Computed values

| Compound | Space group | Case | Method | Remark | Result |
|---|---|---|---|---|---|
| cleavage of Si3H8* into SiH3SiH2SiH2* + H* on a tetragonal MoSi2(112) slab terminated by Si and pre-covered by 4.0 N(CH3)2 per nm² | - | cell cross-section 1.24 nm^2 | RPBE//rev-vdW-DF2 | it binds differently on the clean surface | change in transition-state energy from the clean surface, with both energies relative to the gas 1.08 eV |
| third transition state in the aqueous cleavage of the Si-N bond of Si(NH2)(OH)2-NHSiH3 (a cluster model of silicon nitride) by OH⁻ with N(CH3)4⁺ | - | 3 further explicit waters, etchant at 1 mol/L, its parts already together, associative path; at this point: Si-N breaks and 2 H transfers | B3LYP-D4/C-PCM | - | interatomic distance r(Si-N) for the bond to the departing group 1.968 Å; magnitude of the imaginary vibrational frequency 1034 cm-1 |
| surface-hydroxylated m-HfO2(-111) (2.3 OH_t and 2.3 OH_br per nm²) | - | surface Hf atom (bonded to 7 O; 1.5 Å below the adsorbate-free surface's top heavy atom) beside intact adsorbed Ti(OMe)4, surface concentration Γ = 0.76 nm⁻² | r2SCAN on r2SCAN+rVV10 geometries | a bond of the surface opens | Bader atomic charge q(Hf) in the electronic ground state 2.67 e; Bader charge on core-ionised Hf, counting the hole's positive charge 2.83 e |
| an O vacancy near the interface of orthorhombic HfO2(100) on amorphous SiO2 | - | 1.9 Å into the amorphous SiO2 from interface 1, total charge 0, reaction: Si-Si + H2 → Si-H + H-Si | r2SCAN+rVV10 | one path at one site in one model; may include a change elsewhere in the stack; the products have a lower arrangement; not checked against measurements | relative energy of the final state (zero: separated neutral site and H2 gas molecule) 0.46 eV |
| zinc-blende CdTe | F-43m | Re replacing Cd (Re_Cd), total spin moment of 1 μB in the +2 charge state and 0 μB in the +1 charge state | DD-r2SCAN | such values missed their lab check | vertical emission energy for radiative capture of an electron by the defect in charge state +2 1.18 eV; vertical photoionisation energy for electron release from charge state +1 1.54 eV; vertical transition energy for radiative hole capture, initial charge state +1 0.26 eV; E_opt (vertical), hole photoionization to the valence band from charge +2 0.62 eV |
| a-InGaZnO (In:Ga:Zn = 2:1:1) | - | In atom (neighbours O at 2.15, 2.15, 2.16, 2.27 and 2.32 Å; nearest metal Ga at 3.07 Å; 2.19 Å from the defect) with the most spin in its sphere at an O vacancy with one H 2.0 Å away (charge 0; as H on metal; the missing O was bonded to 2 In and 2 Zn; the metals nearest to the vacant site are In at 2.1 Å, In at 2.2 Å, Zn at 2.2 Å, Zn at 2.4 Å and Zn at 3.4 Å) | HSE06 on r2SCAN geometries | not checked against measurements; a learned potential made the glass; it may ionize in a larger cell; this method's Ga and In couplings were 30 to 70% too small in two measured radicals; the isotropic part lacks core polarization; this form is never the stable one in HSE06 | ¹¹⁵In isotropic hyperfine coupling constant 2350 MHz; ¹¹⁵In HFCC (smallest-magnitude principal component) 2301 MHz; A_mid(¹¹⁵In) (hyperfine principal value of intermediate magnitude) 2303 MHz; ¹¹⁵In hyperfine coupling tensor principal component (largest in magnitude) 2445 MHz |
| α-AlF3(01-12) at its fivefold site | - | ligand transfer F* + SiCl4 → Cl* + SiFCl3, which hands Cl to a top Al atom (originally bonded to 5 F; already with 1 Cl in place of as many F), 1.92 nm² cell | transition-state theory on RPBE//r2SCAN+rVV10 | r2SCAN+rVV10 missed its lab check on barriers; other bonds change too; the barrier may be largely the molecule's release from another site | log10 of the reaction rate per free site (s⁻¹) from the gas at 1 Torr and 150 °C -19.5; log10 of the reaction rate per free site (s⁻¹) from the gas at 1 Torr and 250 °C -15.7; log10 of the reaction rate per free site (s⁻¹) from the gas at 1 Torr and 350 °C -13.1 |
| reaction O2* → 2 O* on Ru(10-15) precovered with 2.2 tmm per nm² | - | 1.35 nm² cell, tmm: trimethylenemethane | harmonic transition-state theory on rev-vdW-DF2 | this method missed its lab check on clean surfaces' barriers; the layer rearranges into a lower form than its reference; an adsorbed state may be short-lived; it may split as it lands; counts from the reactant's rearranged layer; the search may have missed a lower arrangement of the layer; no saddle was found on the path | log10(k_f/s⁻¹) at 200 °C 13.0; log10(k_f/s⁻¹) at 300 °C 13.0; log10(k_f/s⁻¹) at 400 °C 13.1 |
| a-GaZnO (Ga:Zn = 2:1) | - | Ga atom (neighbours O at 1.83, 1.84 and 1.91 Å; H at 1.64 Å; nearest metal Zn at 3.16 Å; 1.64 Å from the defect) at interstitial H (charge -1; as H on metal; nearest metals Ga at 1.6 Å, Zn at 1.8 Å, Zn at 3.0 Å, Ga at 3.4 Å and Ga at 3.4 Å) | r2SCAN ΔSCF | not checked against measurements; a learned potential made the glass; usually not the lowest form at this charge; without the cell's charged background, about 0.2 eV higher per unit of positive charge | Ga 2p core-level shift (CLS) from the mean Ga binding energy in the pristine film -0.44 eV |
| ZnSe | F-43m | V_Zn at the Zn core of the 30° Shockley partial dislocation, Burgers vector 1/6⟨112⟩, line along ⟨110⟩, glide plane (111), core structure: glide set, unreconstructed, one defect per 16.0 Å of line | HSE06 on r2SCAN geometries | not checked against measurements | equilibrium charge state q at the dislocation core for E_F = E_VBM + E_g/2 -2 e; thermodynamically stable defect charge state in bulk, midgap Fermi level -2 e; charge transition level ε(+1/0) in the bulk, relative to the VBM 0.02 eV; charge transition level ε(0/-1) in the bulk, relative to the VBM 0.30 eV; charge transition level ε(-1/-2) in the bulk, relative to the VBM 0.59 eV |
| gas-phase ligand exchange between BCl(CH2CH3)2 and Zn(C2H5)2 to form B(CH2CH3)3 and Zn(C2H5)Cl | - | - | transition-state theory with Eckart tunneling on ωB97M-V//ωB97X-D3(BJ) | not checked against measurements; overstated, as the saddle lies below the reactants | log₁₀ of the second-order rate constant (cm³ molecule⁻¹ s⁻¹) in the infinite-pressure limit at 100 °C -17.2; log₁₀ of the second-order rate constant (cm³ molecule⁻¹ s⁻¹) in the infinite-pressure limit at 200 °C -17.0; log₁₀ of the second-order rate constant (cm³ molecule⁻¹ s⁻¹) in the infinite-pressure limit at 300 °C -16.8; log₁₀ of the second-order rate constant (cm³ molecule⁻¹ s⁻¹) in the infinite-pressure limit at 400 °C -16.7 |
| a-InGaZnO (In:Ga:Zn = 5:1:6) | - | In atom (bonded to 6 O; 3.63 Å from the defect) at interstitial H (charge -1; as a hydroxyl; nearest metals Zn at 2.4 Å, In at 2.4 Å, Zn at 2.4 Å, In at 2.5 Å and Zn at 2.9 Å) | LAK on r2SCAN geometries | such values missed their lab check, which had only other elements; a learned potential made the glass; the structure isn't a minimum in HSE06; it may ionize in a larger cell; metals trap two of the electrons, and in HSE06 such forms are almost never as stable as charge +1 | QCC C_Q for In-115 -137 MHz |